Calculated properties

Compound	Symmetry	Functional	Phonon contribution to the Helmholtz free energy (T = 50 K) [meV atom⁻¹]	Phonon contribution to the Helmholtz free energy (T = 100 K) [meV atom⁻¹]	Phonon contribution to the Helmholtz free energy (T = 200 K) [meV atom⁻¹]	Phonon contribution to the Helmholtz free energy (T = 298 K) [meV atom⁻¹]	Phonon contribution to the Helmholtz free energy (T = 600 K) [meV atom⁻¹]	Phonon contribution to the Helmholtz free energy (T = 1000 K) [meV atom⁻¹]
CePdBi	F-43m	r²SCAN+rVV10	17	10	-19	-60	-230	-515
C8H10N2	P21/c	r²SCAN+rVV10	229	228	223	215	174	85
NbCoB2	Pnma	r2SCAN	75	75	68	55	-20	-173
sulvanite copper niobium selenide	P-43m	r2SCAN	29	24	3	-29	-170	-416
La6MgGe2S14	P3	r2SCAN	36	33	16	-12	-137	-362
defect chalcopyrite mercury gallium selenide	-	r²SCAN+rVV10	26	20	-4	-40	-191	-452
Y3RhO6	R-3	r2SCAN	62	61	52	36	-51	-222
BaY2MgO5	Immm	r2SCAN	56	54	43	24	-73	-259
Ba2AlRuO6	R-3m	r2SCAN	62	60	50	32	-59	-236
wurtzite gallium(III) nitride	-	r2SCAN	78	77	71	57	-16	-168
MnVSbO6	Pbcn	r²SCAN+U	74	73	66	52	-25	-182
Cs3SiF7	P4/mbm	r2SCAN	48	42	22	-7	-136	-363
LiLa(CO3)2	C2/c	r2SCAN	104	103	95	81	7	-140
Y3Pd	Pnma	r2SCAN	19	12	-15	-54	-219	-498
SrGa3(BO3)4	R32	r2SCAN	94	93	86	73	2	-143
Ti5S8	C2/m	r2SCAN	45	43	32	11	-94	-292